With scalar-relativistic ωB97M-V, we obtain for a single gas-phase pair of neutral Mn and Ag atoms (lowest electronic state found, head-on collision, by centre-of-mass energy) (remark: not checked against measurements) a distance of closest approach (at 1 eV) of 2.025 Å, a distance of closest approach (at 3 eV) of 1.860 Å, a distance of closest approach (at 10 eV) of 1.613 Å, a distance of closest approach (at 30 eV) of 1.353 Å, a distance of closest approach (at 100 eV) of 1.058 Å and a distance of closest approach (at 300 eV) of 0.819 Å. With r2SCAN, we obtain for Cl substituting for Al at the coincidence interface of NiAl(110) with bcc Ta(110) (most stable site, one solute atom per 0.70 nm², matched at 2:3 surface cells, rotated by 0°, Ta strained by 0.1% and 0.1%) (remark: an idealized interface, with no sites tried inside the Ta) a shortest Cl-Ta distance from the solute of 2.40 Å, a shortest Cl-Ni distance from the solute of 2.46 Å, a shortest Cl-Al distance from the solute of 2.86 Å, a Bader charge of the Cl solute of -0.81 e and a Voronoi volume of the Cl solute of 14.9 Å³.